Computed values

At the AM05 level, CuAlSiSe4 in I-4, #82 shows a V/N of 22.4 Å^3/atom.
At the PET-OMat-S (machine-learned potential) level, InPS in P21/m, #11 shows a V/N of 21.1 Å^3/atom.